Simulation summary

La$_{2}$Mg$_{16}$Al (space group #160)
functional: r²SCAN
unscreened Drude plasma frequency ħω_p: 2.83 eV
minimum principal-axis bare plasma energy ħω_p,min: 2.76 eV
lowest plasmon energy ħω_pl: 10.87 eV
−ε$_{1}$/ε$_{2}$ at 633 nm: 0.96
solar absorptivity of the opaque material: 27 %
visible transmittance T$_{vis}$ at a film thickness of 10 nm: 20 %

Sc6SnGe2Te3 (space group C2/m)
functional: r²SCAN
electric field gradient (EFG) V$_{zz}$ at tin nuclei: 3.42 ×10²¹ V/m²
η of the EFG at Sn: 0.77
electric field gradient (EFG) V$_{zz}$ at germanium nuclei: 0.37 ×10²¹ V/m²
η of the EFG at Ge: 0.43
abs(C$_{Q}$) for Ge: 1.76 MHz
highest pure quadrupole resonance frequency of germanium: 0.289 MHz

Mn$_{3}$Cr$_{2}$Si$_{3}$O$_{12}$ garnet
functional: r²SCAN+U shifted to the HSE06 gap
long-wavelength index of refraction: 1.86
ε$_{∞}$: 3.46
refractive index at a wavelength of 589 nm: 1.89
constringence: 47
direct-transition absorption onset at α = 1 × 10⁴ cm⁻¹: 4.89 eV
calculated offset of the absorption onset above the band gap: 0.29 eV

(NH$_{4}$)$_{2}$Ni(H$_{2}$P$_{2}$O$_{7}$)$_{2}$·2H$_{2}$O (space group #2)
functional: r²SCAN+U+rVV10
N$_{v}$ at 300 K: 7.5e+20 cm⁻³
ΔE to next VB (same spin): 0.19 eV
separation of the valence-band edges of the two spin channels: 0.06 eV